BiBr6Cs3 (P4_2/m)
functional: r2SCAN meta-GGA
total (electronic + ionic) dielectric constant: 9.4

Cl4K2Mg (I4/mmm)
functional: DD-r2SCANH
DD-r2SCANH minimum direct gap minus fundamental gap: 0.26 eV

CuNi7P16 (P-1)
functional: r2SCAN, Reuss's bound at 300 K
Reuss bulk modulus KR at room temperature (r2SCAN): 95.4 GPa

CoBe2 (I4/mmm)
functional: r2SCAN meta-GGA
bulk modulus B: 179 GPa
shear modulus: 125 GPa
elastic modulus (E): 304 GPa

NiPtSc2 (Fm-3m)
functional: r2SCAN meta-GGA
bulk modulus B: 135 GPa
shear modulus: 44 GPa
elastic modulus (E): 120 GPa

F2La4O5 (R-3m)
functional: r2SCAN meta-GGA
atomic volume: 16.1 Å^3/atom

F2LiNa3 (R-3m)
functional: r2SCAN+rVV10, for the best-conducting or the mean polarisation
lowest plasmon energy for the most conductive or the average polarisation: 4.10 eV

AlGa2O2 (P-3m1)
functional: r2SCAN+rVV10
magnetic moment: 0.00 μB per atom